Calculated properties

- cubic scandium sesquioxide, Ta_Sc defect, on the 24d site with 6 O neighbours at a mean 2.12 Å: DD-RSH-CAM (remark: spin-orbit coupling matters here, and is left out; less sure for a partly filled d or f shell; the host's gap may be too wide) transition level above valence band (-1/-2) 6.58 eV, transition level below conduction band (-1/-2) 0.70 eV, transition level above valence band (-2/-3) 6.97 eV, transition level below conduction band (-2/-3) 0.31 eV
- 3C-SiC (F-43m), Mn on Si's site, net spin 2 μB at charge +1 and 3 μB at charge 0: HISS (remark: this method missed its lab check) transition level above valence band (+1/0) 1.23 eV, transition level below conduction band (+1/0) 1.52 eV
- ceria (CeO2) (Fm-3m), Rh on Ce's site: r2SCAN with HSE06 band edges (remark: less sure for a partly filled d or f shell; r2SCAN misplaces the host's 4f levels; a charge may not be stable; an unsure finite-size correction; the host's gap may be too narrow) transition level above valence band (+7/+6) 0.17 eV, transition level below conduction band (+7/+6) 3.45 eV
- gallium monophosphide, Ga_P defect, net spin 3 μB at charge +1 and 2 μB at charge 0: DD-r2SCAN (remark: the spin is unsure) transition level above valence band (+1/0) 0.44 eV, transition level below conduction band (+1/0) 1.91 eV
- orthorhombic strontium bismuth tantalum oxide (No. 36), Li_Bi defect: r2SCAN with HSE06 band edges (remark: a charge may not be stable; the host's gap is unsure; the carriers probably lie mostly on the host's atoms) transition level above valence band (+3/+2) 0.95 eV, transition level below conduction band (+3/+2) 2.81 eV, transition level above valence band (+2/-2) 1.14 eV, transition level below conduction band (+2/-2) 2.63 eV
- monoclinic ZrO2 (P21/c), C on O's site, on the O site with 3 Zr neighbours at a mean 2.09 Å, net spin 0 μB at charge +4 and 1 μB at charge +3: HISS (remark: it has rearranged away from the named sites; this method missed its lab check) transition level above valence band (+4/+3) 3.12 eV, transition level below conduction band (+4/+3) 3.02 eV
- 2H-molybdenum(IV) telluride, Ga_Mo defect: r2SCAN+rVV10 with HSE06 band edges (remark: a charge may not be stable; this method missed its lab check) transition level above valence band (0/-1) 0.64 eV, transition level below conduction band (0/-1) 0.55 eV, transition level above valence band (-1/-2) 0.97 eV, transition level below conduction band (-1/-2) 0.22 eV
- monoclinic hafnium(IV) oxide, Sr_Hf–W_Hf, in its lowest form at each charge: r2SCAN meta-GGA (remark: not checked against measurements) transition level above valence band (-1/-2) 3.32 eV, pressure coefficient of the transition level's height above the valence band (-1/-2) 30 meV/GPa, pressure coefficient of the transition level's depth below the conduction band (-1/-2) -25 meV/GPa
- quartz (silicon(IV) oxide) (No. 154), Zr_Si–Va_Si, net spin 0 μB at charge 0 and 1 μB at charge -1: r2SCAN meta-GGA (remark: this method missed its lab check) transition level above valence band (0/-1) 1.64 eV, transition level below conduction band (0/-1) 4.97 eV
- gallium monoarsenide, Si_Ga–Va_Ga, in its lowest form at each charge: DD-r2SCAN (remark: the spin is unsure) transition level above valence band (0/-1) 0.31 eV, pressure coefficient of the transition level's height above the valence band (0/-1) -9 meV/GPa, pressure coefficient of the transition level's depth below the conduction band (0/-1) 123 meV/GPa
- Cd1 Mg3 Te4 (No. 215), Si_Te defect, an ordered alloy: G₀W₀@r2SCAN + r2SCAN+rVV10 relaxation energies (remark: spin-orbit coupling matters here, and is left out; the host's gap may be too narrow; not converged with the cell's size; not checked against measurements) transition level above valence band (-1/-2) 2.62 eV
- Al3 As4 In1 (No. 215), Nb_In defect, an ordered alloy: DD-RSH-CAM (remark: less sure for a partly filled d or f shell) transition level above valence band (+1/0) 0.61 eV, transition level below conduction band (+1/0) 1.65 eV
- gallium(III) antimonide, Pt_Ga defect: DD-RSH-CAM (remark: an unsure finite-size correction; spin-orbit coupling matters here, and is left out; less sure for a partly filled d or f shell; a charge may not be stable) transition level above valence band (-1/-2) 0.73 eV, transition level below conduction band (-1/-2) 0.28 eV
- rutile magnesium difluoride (No. 136), Ptᵢ defect: G₀W₀@r2SCAN + r2SCAN relaxation energies (remark: a lower state may be missing; spin-orbit coupling matters here, and is left out; less sure for a partly filled d or f shell; an unsure finite-size correction; the carriers may be the host's own; a charge may not be stable; the host's gap may be too narrow; not converged with the cell's size; not checked against measurements) transition level above valence band (+4/+3) 2.45 eV
- Al1 In1 P2 (No. 115), Bi_P defect: r2SCAN with HSE06 band edges (remark: not converged with the cell's size; spin-orbit coupling matters here, and is left out) transition level above valence band (+1/0) 0.32 eV, transition level below conduction band (+1/0) 1.94 eV
- hafnium zirconate (No. 4), Se_O defect, an ordered alloy, on the 2a site with 2 Zr + 1 Hf + 1 O neighbours at a mean 2.21 Å: r2SCAN with HSE06 band edges (remark: an unsure finite-size correction; the host's gap may be too narrow) transition level above valence band (+4/+2) 1.27 eV, transition level below conduction band (+4/+2) 4.43 eV